First-principles data

Within r2SCAN+rVV10, the band of the antisymmetric Si-N stretch of NH bonded to two Si (one mode per cell) at the reacting site before the step N-H* + MoCl5 → N-MoCl4* + HCl on β-phase Si3N4 (0001) surface with areal densities of 6.0 NH2/nm² and 6.0 NH/nm² (1.5 nm² cell) (remark: less sure, as it couples to atoms that were held) is found to have a participation of the named motion in the band of 62 %.

The band of the bend of OH bonded to Si (mixed with the antisymmetric Si-O stretch of OH bonded to Si; the 3rd highest in wavenumber of 4 such; one mode per cell) at the reacting site before the step O-H* + HfCl4 → O-HfCl3* + HCl on amorphous SiO2 with a surface OH density of 4.1 nm⁻² (1.5 nm² cell) was studied in r2SCAN+rVV10 (remark: one small patch, and a learned potential made the glass), where its participation of the named motion in the band equals 58 %.

The band of the torsion of OH bonded to Hf (the lower in wavenumber of 2 such; one mode per cell) on amorphous HfO2 with a surface OH density of 6.7 nm⁻² (1.2 nm² cell) was studied in r2SCAN+rVV10 (remark: one small patch, and a learned potential made the glass; less sure, as it couples to atoms that were held), where its participation of the named motion in the band equals 54 %.

The band of the bend of H bonded to Ge and Si (the lower in wavenumber of 2 such; one mode per cell) at the reacting site after the step SiH3* → SiH* + H2(g) (at two bonded surface atoms (Ge-SiH3 and Ge-H)) on Ge(110) covered with hydrogen except at the reacting site (1.4 nm² cell) was studied in r2SCAN+rVV10 (remark: the product may have lower forms), where its participation of the named motion in the band equals 76 %.

Within r2SCAN+rVV10, the band of the symmetric Si-C stretch of CH3 bonded to Si (mixed with the skeletal bend at Al bonded to six O; one mode per cell) at the reacting site after the step O-H* + SiMe3Cl → O-SiMe3* + HCl on hydroxylated α-Al2O3(0001) (15.3 bridging OH/nm²) (1.4 nm² cell) (remark: the product may have lower forms; less sure, as it couples to atoms that were held) is found to have a participation of the named motion in the band of 40 %.

Within r2SCAN+rVV10, the band of the wag of NH2 bonded to Al and N (one mode per cell) at the reacting site after the step N2H4(g) → N2H3* + H* (at two bonded surface atoms (bare Al and bare N)) on clean AlN(10-10) (1.2 nm² cell) (remark: the product may have lower forms) is found to have a participation of the named motion in the band of 79 %.

Within r2SCAN+rVV10, the band of the wag of SiH2 bonded to Ge and Si (one mode per cell) at the reacting site after the step Si2H6(g) → Si2H5* + H* (at the two atoms of one dimer (bare Si and bare Ge)) on Si(001)-(2×1):H surface (termination intact outside the sites involved) (2.4 nm² cell) (remark: the product may have lower forms) is found to have a participation of the named motion in the band of 66 %.

Within r2SCAN+rVV10, the band of the bend of OH bonded to three La (mixed with the skeletal bend at OH bonded to three La; antisymmetric La-O stretch of OH bonded to three La; the 6th highest in wavenumber of 6 such; 10 modes per cell) on (0001)-oriented hexagonal La2O3 with a hydroxylated surface (OH coverage: 10.0 nm⁻²) (1.2 nm² cell) (remark: one of several forms of this termination; less sure, as it couples to atoms that were held) is found to have a participation of the named motion in the band of 68 %.

The band of the Ta-O stretch of OH bonded to Ta (mixed with the bend of OH bonded to Ta; the lower in wavenumber of 2 such; one mode per cell) on amorphous Ta2O5 with a surface OH density of 4.7 nm⁻² (1.3 nm² cell) was studied in r2SCAN+rVV10 (remark: one small patch, and a learned potential made the glass; less sure, as it couples to atoms that were held), where its participation of the named motion in the band equals 75 %.

The band of the rock of CH3 bonded to Ru and Si (mixed with the rock of CH3 bonded to Si; the 3rd highest in wavenumber of 3 such; 3 modes per cell) at the reacting site before the step Cl* + SiMe3* → SiMe3Cl (earlier: SiMe3Cl dissociates at its bond to Cl) on bare Ru(0001) (1.0 nm² cell) was studied in r2SCAN+rVV10, where its participation of the named motion in the band equals 67 %.